Simulation summary

| Compound | Space group | Case | Functional | Remark | Result | observed |
|---|---|---|---|---|---|---|
| bismuth antimonate | I4_1/a | - | r2SCAN meta-GGA | doubtful: the cell is unstable against strain in DFT | elastic constant C11 206.2 GPa; elastic constant C12 143.9 GPa; elastic constant C13 81.88 GPa; elastic constant C33 172.8 GPa; elastic constant C44 30.17 GPa | - |
| (10-10) InPd2Ce surface | P6_3/mmc | slab thickness = 11.9 Å | PET-OMat-S (machine-learned potential) | - | surface energy 1.07 J/m² | - |
| CoFeAs4 | P2/m | substitutional germanium impurity at the arsenic site (next to 1 As, 2 Co and 1 Fe), sublattice concentration 1/16 | GGA-PBEsol | doubtful: the average over energy may be far from the value at the Fermi level itself, and can even change the other way | density of states within about 0.4 eV of the Fermi level 0.385 states/eV per atom | - |
| IrTiGe | Pnma | neutral titanium vacancy, 24-site supercell | GGA-PBEsol | - | density of states within about 0.4 eV of the Fermi level 0.626 states/eV per atom | - |
| (0 0 1) NiTa surface | P4/nmm | slab thickness = 11.5 Å | r2SCAN meta-GGA | - | density of states within about 0.2 eV of the Fermi level 0.774 states/eV per atom | - |
| GaAl5Ni4Pt2 | Imm2 | middle one of the dopant pairs | MS-PBEl | - | density of states within about 0.4 eV of the Fermi level 0.401 states/eV per atom | - |
| HfWSiGe3 | C2 | - | GGA-PBEsol | - | density of states within about 0.4 eV of the Fermi level 0.375 states/eV per atom | - |
| 1T-SnSe2 | P-3m1 | Li substituting for Sn, 1 in 9 | rev-vdW-DF2 | - | substitution energy 0.85 eV | - |
| Al3Ga2InP6 | P1 | substitutional boron impurity at the gallium site, sublattice concentration 1/6 | r2SCAN meta-GGA | - | substitution energy 1.32 eV | - |
| Al9Ru2Y3 | Immm | neutral aluminum vacancy (9-fold site), 42 atoms per supercell, pure elements as reference | GGA-PBEsol | - | formation energy 2.11 eV | - |
| Al2Ni2Co | - | (10-11) film, roughly 9 angstroms thick, using the ordered phase's crystallographic axes, outermost aluminum atoms replaced by silicon | GGA-PBEsol | - | net magnetic moment 0.13 μB per atom | - |
| (1 0 0) PtV3N surface | C2/m | slab thickness = 13.2 Å | vdW-DF-C09 | doubtful: it includes the strain energy of another functional's geometry | surface energy 3.12 J/m² | - |
| SnAu2SrBa | C2 | - | r2SCAN meta-GGA | - | volume 29.0 Å³ per atom | - |
| (11-20) TiZr2HfN4 surface | P3m1 | slab thickness = 4.6 Å | GGA-PBEsol | - | density of states within about 0.2 eV of the Fermi level 0.656 states/eV per atom | - |
| Fe3PtPdNi7 | Pmm2 | neutral Pd-on-Fe antisite (next to 10 Ni and 2 Pt), 48-atom cell | BEEF-vdW | - | density of states within about 0.4 eV of the Fermi level 0.900 states/eV per atom; spin polarisation near the Fermi level -59.79 %; net spin moment of the cell 53.28 μB; largest spin moment on one atom 3.018 μB | - |
| LiNbO3-type zinc metatitanate | - | substitutional chromium impurity at the titanium site, sublattice concentration 1/8 | r2SCAN meta-GGA | doubtful | calculated widest gap near the Fermi level 1.192 eV | undoped ZnTiO3 (R-3): band gap = 3.06 eV |